compound; case; theory; integrated spin density summed over all Hf sites [electrons]; integrated spin density summed over all La sites [electrons]; integrated spin density summed over all O sites [electrons]; integrated spin density summed over all W sites [electrons]
m-HfO2; La-W pair (LaHf–WHf), -1 charge state, S = 1, near-C1 symmetry; hybrid DFT (HSE06); 0.07; 0.00; 0.44; 1.49